aqueous oxidation of the Si-H bond of SiH(NH2)2-H (a cluster model of hydrogen-rich nitride or polysilazane) by peracetic acid, 3 additional explicit water molecules, 1 M etchant, stepwise oxidation by ωB97M-V/SMD//B3LYP-D4 (remark: this method missed its lab check) => ΔG of the reactant complex vs. separated reactants (25 °C) 29.3 kJ/mol, ΔG(INT) vs. separated reactants (adduct, 25 °C) -21.8 kJ/mol, Gibbs free energy of TS2 (H–O bond formation, Si–H and O–O bond cleavage) relative to the separated reactants at 25 °C 37.4 kJ/mol, product-complex free energy at 25 °C, referenced to the free reactants -505.0 kJ/mol
Ge–Si oxidation by H2SO5(aq) in SiGe modeled as the GeH3-SiH3 cluster, one-step oxidation by 1 molar preassociated etchant with 3 added explicit waters by PBE0-D3(BJ)/SMD//B3LYP-D4 (remark: this method missed its lab check) => ΔG of the reactant complex vs. separated reactants (25 °C) 28.7 kJ/mol, free-energy barrier relative to infinitely separated reactants, Ge-O forms, Si-O forms, Ge-Si breaks, O-O breaks, 2 H transfers, 25 °C 114.9 kJ/mol, product-complex free energy at 25 °C, referenced to the free reactants -410.6 kJ/mol
Ge(SiH3)2(OH)–SiH3 + H3O⁺(aq) (Ge–Si acid hydrolysis, SiGe cluster model), 3 additional explicit water molecules, 1 M etchant, direct pathway without adduct formation by r2SCAN-D4/SMD//B3LYP-D4 (remark: this method missed its lab check; probably too high, as the hydronium must stay beside the bond) => ΔG of the reactant complex vs. separated reactants (25 °C) 20.1 kJ/mol, ΔG‡ relative to separated reactants (Ge-O forming, Ge-Si breaking, H transfer, 25 °C) 174.4 kJ/mol, product-complex free energy at 25 °C, referenced to the free reactants 16.1 kJ/mol
NH3-promoted aqueous hydrolysis of the B–O bond in the borosilicate glass model cluster B(OH)F–OSi(OH)3, 1 M etchant, 3 more waters treated explicitly, associative channel by ωB97M-V/SMD//B3LYP-D4 (remark: this method missed its lab check) => ΔG of the reactant complex vs. separated reactants (25 °C) 18.8 kJ/mol, activation free energy from the separated reactants to the first transition state (B–O bond formation) at 25 °C 23.6 kJ/mol, relative free energy ΔG of the adduct IM1 at 25 °C (separated reactants taken as zero) 6.7 kJ/mol, ΔG of the second intermediate vs. separated reactants (adduct, 25 °C) -30.3 kJ/mol, free energy of the third transition state (B-O bond breaking) with respect to the isolated reactants at 25 °C 23.8 kJ/mol, product-complex free energy at 25 °C, referenced to the free reactants 2.1 kJ/mol
OH⁻ attack on a SiF3-NHCH3 cluster representing SiCN with Si–N bond rupture in aqueous medium, 1 M etchant, 3 more waters treated explicitly, associative channel by DLPNO-CCSD(T)/CBS//B3LYP-D4 plus ωB97M-V/SMD solvation (remark: this method missed its lab check) => ΔG of the reactant complex vs. separated reactants (25 °C) 39.1 kJ/mol, activation free energy from the separated reactants to the first transition state (Si–O bond formation) at 25 °C 41.8 kJ/mol, relative free energy ΔG of the adduct IM1 at 25 °C (separated reactants taken as zero) 22.8 kJ/mol, ΔG of the second intermediate vs. separated reactants (adduct, 25 °C) -63.9 kJ/mol, ΔG‡ of TS3 (step with 3 H transfers) with respect to the separated reactants at 25 °C -19.9 kJ/mol, free energy of adduct intermediate IM3 with respect to the isolated reactants at 25 °C -72.9 kJ/mol
Al–N oxidation by H2O2(aq) in AlN modeled as the Al(OH)2(H2O)-NH2 cluster, 3 additional explicit water molecules, 1 M etchant, stepwise oxidation by ωB97M-V/SMD//B3LYP-D4 (remark: this method missed its lab check; includes the metal's uptake of water; the metal may hold too few waters) => ΔG of the reactant complex vs. separated reactants (25 °C) 6.9 kJ/mol, G_rel of the 1st TS (Al–O formation with 2-fold H transfer, 25 °C, separated reactants as reference) 50.9 kJ/mol, ΔG(separated reactants → intermediate) at 25 °C, with the bond still intact and a new ligand other than water on the metal 20.0 kJ/mol, product-complex free energy at 25 °C, referenced to the free reactants -88.3 kJ/mol
the aqueous oxidation of the Si-Si bond of SiH-Si at a corner of a ten-atom cage cut from silicon and capped with H, as on a (111) face (a cluster model of silicon) by ClO⁻, 3 further explicit waters, etchant at 1 mol/L, multistep oxidation by ωB97M-V/C-PCM//B3LYP-D4 (remark: this method missed its lab check) => ΔG of the reactant complex vs. separated reactants (25 °C) 39.0 kJ/mol, activation free energy from the separated reactants to the first transition state (Si–O bond formation) at 25 °C 42.6 kJ/mol, Gibbs free energy of the intermediate (bond intact) relative to the separated reactants at 25 °C 36.3 kJ/mol, Gibbs energy of the second transition state relative to the separated reactants (Si-O forms, Si-Si breaks and O-Cl breaks, 25 °C) 58.2 kJ/mol, product-complex free energy at 25 °C, referenced to the free reactants -423.0 kJ/mol
Si–N bond cleavage by aqueous H2F3⁻ in the silicon nitride cluster model Si(OH)3-NHSi(OH)3, 1 M etchant, 3 more waters treated explicitly, associative channel by LC-ωPBE-D3(BJ)/SMD//B3LYP-D4 (remark: this method missed its lab check) => ΔG of the reactant complex vs. separated reactants (25 °C) 9.6 kJ/mol, Gibbs energy of activation for TS1 measured from the separated reactants (Si-F formation and H transfer, 25 °C) 44.8 kJ/mol, ΔG(INT) vs. separated reactants (adduct, 25 °C) -11.4 kJ/mol, ΔG_TS2 (Si-N breaking + H transfer, T = 25 °C, relative to the free reactants) 12.2 kJ/mol, product-complex free energy at 25 °C, referenced to the free reactants -47.2 kJ/mol
neutral Si–N hydrolysis of Si(NH2)2(OH)-NHSiH3 (Si3N4 cluster model) in water, no additional explicit waters, 1 M etchant, associative pathway by PBE0-D3(BJ)/SMD//B3LYP-D4 (remark: this method missed its lab check) => ΔG of the reactant complex vs. separated reactants (25 °C) 2.3 kJ/mol, Gibbs energy of activation for TS1 measured from the separated reactants (Si-O formation and H transfer, 25 °C) 90.8 kJ/mol, ΔG(INT) vs. separated reactants (adduct, 25 °C) -8.1 kJ/mol, ΔG_TS2 (Si-N breaking + H transfer, T = 25 °C, relative to the free reactants) 82.3 kJ/mol, product-complex free energy at 25 °C, referenced to the free reactants -23.0 kJ/mol
wet-etch reaction in which liquid water breaks the Si-Si bond of silicon modeled as a SiH(SiH3)2-SiH3 cluster, 1 extra explicit H2O, pure water, direct path, no adduct by ωB97M-V/C-PCM//B3LYP-D4 (remark: this method missed its lab check) => ΔG of the reactant complex vs. separated reactants (25 °C) 25.4 kJ/mol, product-complex free energy at 25 °C, referenced to the free reactants -30.2 kJ/mol
the aqueous cleavage of the Si-F bond of Si(OH)3-F by water, 4 further explicit waters, in pure water, associative path by ωB97M-V/SMD//B3LYP-D4 (remark: this method missed its lab check) => ΔG of the reactant complex vs. separated reactants (25 °C) 9.6 kJ/mol, activation free energy from the separated reactants to the first transition state (Si–O bond formation) at 25 °C 38.6 kJ/mol, relative free energy ΔG of the adduct IM1 at 25 °C (separated reactants taken as zero) 30.7 kJ/mol, ΔG of the second intermediate vs. separated reactants (adduct, 25 °C) 48.6 kJ/mol, free energy of the third transition state (Si-F bond breaking) with respect to the isolated reactants at 25 °C 73.6 kJ/mol, product-complex free energy at 25 °C, referenced to the free reactants 29.8 kJ/mol
Cd–Te oxidation by H2O2(aq) in CdTe modeled as the Cd(OH)(H2O)2-TeH cluster, 3 additional explicit water molecules, 1 M etchant, stepwise oxidation by LC-ωPBE-D3(BJ)/SMD//B3LYP-D4 (remark: this method missed its lab check; a structure keeps a stray imaginary mode; includes the metal's uptake of water; the metal may hold too few waters) => ΔG of the reactant complex vs. separated reactants (25 °C) 3.3 kJ/mol, Gibbs energy of the first transition state relative to the separated reactants (Te-O forms, O-O breaks and H transfer, 25 °C) 113.9 kJ/mol, G(INT1) − G(separated reactants), intact bond, split oxidant, metal with no new group other than water, 25 °C -171.9 kJ/mol, Gibbs energy ΔG of transition state 2 (transfer of hydrogen) relative to the infinitely separated reactants at 25 °C -168.6 kJ/mol, Gibbs energy of the second intermediate relative to the separated reactants, with the bond intact and no new group other than water on the metal after the oxidant has split, 25 °C -166.2 kJ/mol, relative Gibbs energy of the third transition state (Cd-O bond formation, 25 °C, separated reactants = 0) -157.1 kJ/mol
Si–C bond-breaking reaction of SiF3-CH2SiH3 (a cluster modeling SiC or SiCO) with NH2O⁻ in water, 1 M etchant, 3 more waters treated explicitly, associative channel by ωB97M-V/C-PCM//B3LYP-D4 (remark: this method missed its lab check) => ΔG of the reactant complex vs. separated reactants (25 °C) 33.1 kJ/mol, relative free energy ΔG of the adduct IM1 at 25 °C (separated reactants taken as zero) -56.9 kJ/mol, Gibbs energy at 25 °C of the second transition state, where the silicon–oxygen bond forms, referenced to infinitely separated reactants -15.9 kJ/mol, ΔG of the second intermediate vs. separated reactants (adduct, 25 °C) -24.6 kJ/mol, ΔG‡ of TS3 (step with 3 H transfers) with respect to the separated reactants at 25 °C 13.3 kJ/mol, free energy of adduct intermediate IM3 with respect to the isolated reactants at 25 °C -33.3 kJ/mol
acid-mediated (H3O⁺) hydrolytic rupture of the Ge–O bond in the oxidized-SiGe model compound Ge(OH)3-OSiH3 in water, 1 M etchant, 4 more waters treated explicitly, associative channel by PBE0-D3(BJ)/SMD//B3LYP-D4 (remark: this method missed its lab check; probably too high, as the hydronium must stay beside the bond) => ΔG of the reactant complex vs. separated reactants (25 °C) 18.0 kJ/mol, activation free energy from the separated reactants to the first transition state (Ge–O bond formation) at 25 °C 41.5 kJ/mol, relative free energy ΔG of the adduct IM1 at 25 °C (separated reactants taken as zero) 40.1 kJ/mol, Gibbs energy ΔG of transition state 2 (transfer of hydrogen) relative to the infinitely separated reactants at 25 °C 49.5 kJ/mol, ΔG of the second intermediate vs. separated reactants (adduct, 25 °C) 46.0 kJ/mol, free energy of adduct intermediate IM3 with respect to the isolated reactants at 25 °C 52.0 kJ/mol
the aqueous oxidation of the Ge-Ge bond of GeH(OH)2-GeH3 (a cluster model of germanium) by H2O2 with NH3, 3 further explicit waters, etchant at 1 mol/L, its parts already together, multistep oxidation by PBE0-D3(BJ)/SMD//B3LYP-D4 (remark: this method missed its lab check) => ΔG of the reactant complex vs. separated reactants (25 °C) 18.7 kJ/mol, ΔG(INT) vs. separated reactants (adduct, 25 °C) 41.8 kJ/mol, free energy of the second transition state (Ge–O bond forming, Ge–Ge and O–O bonds breaking, hydrogen transfer) with respect to the isolated reactants at 25 °C 92.0 kJ/mol, product-complex free energy at 25 °C, referenced to the free reactants -337.7 kJ/mol
SiF2-Si bond along an edge of a ten-atom silicon cage with H caps, as on Si(100), under aqueous H2O2/F⁻ oxidation, 3 more explicit waters, c(etchant) = 1 mol/L, etchant preassembled, oxidation in multiple steps by PBE0-D3(BJ)/SMD//B3LYP-D4 (remark: this method missed its lab check) => ΔG of the reactant complex vs. separated reactants (25 °C) 17.8 kJ/mol, activation free energy from the separated reactants to the first transition state (Si–F bond formation) at 25 °C 22.0 kJ/mol, ΔG(INT) vs. separated reactants (adduct, 25 °C) -4.5 kJ/mol, Gibbs energy of the second transition state relative to the separated reactants (2 Si-O bonds form, Si-Si breaks, O-O breaks and 3 H transfers, 25 °C) 48.9 kJ/mol, product-complex free energy at 25 °C, referenced to the free reactants -503.3 kJ/mol
Ge–Si bond oxidation by peracetic acid in water (Ge(OH)F2–SiH3 cluster model of SiGe), 3 additional explicit water molecules, 1 M etchant, stepwise oxidation by r2SCAN-D4/SMD//B3LYP-D4 (remark: this method missed its lab check) => ΔG of the reactant complex vs. separated reactants (25 °C) 15.2 kJ/mol, Gibbs energy of the first intermediate relative to the separated reactants (with the bond broken and nothing in its place, 25 °C) -8.0 kJ/mol, free energy at 25 °C of the second activated complex (2 hydrogen transfers) relative to the sum of the individual reactant free energies -12.4 kJ/mol, G_IM2 − ΣG(isolated reactants) at 25 °C (bond-cleaved intermediate with the vacated site unoccupied) -23.7 kJ/mol, Gibbs energy of the third transition state relative to the separated reactants (2 Ge-O bonds form, O-O breaks and H transfer, 25 °C) -14.4 kJ/mol, product-complex free energy at 25 °C, referenced to the free reactants -422.3 kJ/mol
wet-etch reaction in which liquid water breaks the Si-Si bond of silicon modeled as a Si(SiH3)F2-SiH3 cluster, 1 extra explicit H2O, pure water, direct path, no adduct by ωB97M-V/SMD//B3LYP-D4 (remark: this method missed its lab check) => ΔG of the reactant complex vs. separated reactants (25 °C) 17.2 kJ/mol, TS Gibbs energy relative to the separated reactants at 25 °C (Si-O formation, Si-Si rupture, H transfer) 107.1 kJ/mol, product-complex free energy at 25 °C, referenced to the free reactants -105.7 kJ/mol
neutral Ge–Si bond hydrolysis in Ge(SiH3)(OH)2–SiH3 (SiGe cluster model) in water, in neat water with 2 additional explicit waters, direct route without adduct formation by ωB97M-V/C-PCM//B3LYP-D4 (remark: this method missed its lab check) => ΔG of the reactant complex vs. separated reactants (25 °C) 12.1 kJ/mol, Gibbs free energy change from the isolated reactants to the first transition state, where the germanium–oxygen bond forms and the germanium–silicon bond breaks, at 25 °C 168.6 kJ/mol, G_rel of the intermediate after bond scission and attachment of a new group to the center (25 °C, reference: separated reactants) 165.8 kJ/mol, product-complex free energy at 25 °C, referenced to the free reactants -12.9 kJ/mol
HF2⁻ attack on an AlCl2(H2O)-OAl(OH)2(H2O) cluster representing Al2O3 with Al–O bond rupture in aqueous medium, explicit solvation by 3 further H2O, 1 mol dm⁻³ etchant, mechanism in which the metal first coordinates the new ligand by r2SCAN-D4/SMD//B3LYP-D4 (remark: this method missed its lab check; includes the metal's uptake of water; the metal may hold too few waters; forms with a further bridge, which can be much lower, were left out) => ΔG of the reactant complex vs. separated reactants (25 °C) -41.8 kJ/mol, Gibbs energy of activation for TS1 measured from the separated reactants (Al-F formation and H transfer, 25 °C) -21.6 kJ/mol, relative Gibbs energy of intermediate 1 (bond intact, new group other than H2O on the metal center, 25 °C, separated reactants = 0) -69.7 kJ/mol, G_rel of the second TS (H transfer and Al–F bond formation, 25 °C, zero at the isolated reactants) -41.3 kJ/mol, ΔG of the second intermediate vs. separated reactants (bond intact, new ligand other than H2O on the metal, 25 °C) -86.5 kJ/mol, free energy of the third transition state (Al-O bond breaking) with respect to the isolated reactants at 25 °C -54.9 kJ/mol
Si–O bond breaking in SiF3-OHf(OH)3 (a cluster representing hafnium silicate) via H3O⁺-assisted hydrolysis in water, 1 M etchant, 3 more waters treated explicitly, associative channel by LC-ωPBE-D3(BJ)/SMD//B3LYP-D4 (remark: this method missed its lab check; includes the metal's uptake of water; the metal may hold too few waters; forms with a further bridge, which can be much lower, were left out) => ΔG of the reactant complex vs. separated reactants (25 °C) -48.2 kJ/mol, Gibbs energy of activation for TS1 measured from the separated reactants (Si-O formation and H transfer, 25 °C) -34.5 kJ/mol, relative free energy ΔG of the adduct IM1 at 25 °C (separated reactants taken as zero) -45.7 kJ/mol, free energy at 25 °C of the second activated complex (2 hydrogen transfers) relative to the sum of the individual reactant free energies -7.2 kJ/mol, ΔG of the second intermediate vs. separated reactants (adduct, 25 °C) -31.1 kJ/mol, free energy of the third transition state (Si-O bond breaking) with respect to the isolated reactants at 25 °C -9.5 kJ/mol
hydrolytic cleavage of the Si-O bond in aqueous Si(CH3)3-OH (a cluster representing a low-k OSG dielectric), in neat water with 3 additional explicit waters, direct route without adduct formation by ωB97M-V/C-PCM//B3LYP-D4 (remark: this method missed its lab check) => ΔG of the reactant complex vs. separated reactants (25 °C) 16.4 kJ/mol, relative free energy of the TS (Si-O formation, Si-O cleavage and 4 H transfers, separated reactants = 0, 25 °C) 161.6 kJ/mol, product-complex free energy at 25 °C, referenced to the free reactants 14.5 kJ/mol
aqueous scission of the silicon–oxygen bond in Si(OSiH3)2(OH)-OH (a molecular model for SiO2) by H3PO4 in the presence of H3O⁺, 3 extra explicit H2O, [preassociated etchant] = 1 M, associative mechanism by r2SCAN-D4/SMD//B3LYP-D4 (remark: this method missed its lab check) => ΔG of the reactant complex vs. separated reactants (25 °C) 24.7 kJ/mol, activation free energy from the separated reactants to the first transition state (Si–O bond formation) at 25 °C 73.6 kJ/mol, relative free energy ΔG of the adduct IM1 at 25 °C (separated reactants taken as zero) 49.4 kJ/mol, ΔG of the second intermediate vs. separated reactants (adduct, 25 °C) 60.4 kJ/mol, free energy of the second transition state (Si–O bond breaking) relative to the isolated reactants at 25 °C 61.9 kJ/mol, product-complex free energy at 25 °C, referenced to the free reactants 16.8 kJ/mol
aqueous-phase Si–O bond scission in the SiO2 cluster model Si(OSiH3)(OH)F-OSiH3 by HF in the presence of HCl, 3 extra explicit H2O, [preassociated etchant] = 1 M, associative mechanism by LC-ωPBE-D3(BJ)/SMD//B3LYP-D4 (remark: this method missed its lab check) => ΔG of the reactant complex vs. separated reactants (25 °C) 20.3 kJ/mol, Gibbs energy of activation for TS1 measured from the separated reactants (Si-F formation and H transfer, 25 °C) 56.4 kJ/mol, relative free energy ΔG of the adduct IM1 at 25 °C (separated reactants taken as zero) 47.1 kJ/mol, ΔG of the second intermediate vs. separated reactants (adduct, 25 °C) 35.7 kJ/mol, free energy of the third transition state (Si-O bond breaking) with respect to the isolated reactants at 25 °C 46.2 kJ/mol, product-complex free energy at 25 °C, referenced to the free reactants 17.3 kJ/mol